Calculated properties

cubic platinum (Fm-3m, no. 225), in shear on (110) along [001], other stresses relaxed by r²SCAN (remark: a lower, probably false magnetic state was set aside; past the first instability in r2SCAN) -> strain normal to the plane (at 17.5% shear strain) -3.5 %
one additional B atom incorporated in an amorphous Ta2N matrix, in one cell, at the highest saddle of the easiest endless path, with nearby atoms N 1.55, Ta 2.19, Ta 2.20, Ta 2.31, Ta 2.33, Ta 2.34, Ta 2.77 Å away by r²SCAN (remark: a learned potential made the glass) -> Bader charge of B -0.50 e, rough partial volume of B 5.5 Å³, largest displacement of a host atom (one of Ta) 0.59 Å
Ru_4/SiO2(101) (α-cristobalite, 4.9 NH2 nm⁻²), lowest form found, unreacted with the surface by r2SCAN+rVV10 (remark: this method missed its lab check; may include a change of the surface itself; an atom lies within the surface; includes the cost of raising sunken adatoms to the surface; the surface is metastable, as it has a lower form; the flat form isn't level) -> binding energy per atom against isolated adatoms (positive if bound) 1.40 eV
an isolated pair of neutral Si and I atoms, lowest electronic state found, head-on collision, by centre-of-mass energy by scalar-relativistic r2SCAN (remark: not checked against measurements) -> distance of closest approach (at 1000 eV) 0.562 Å, distance of closest approach (at 3000 eV) 0.3767 Å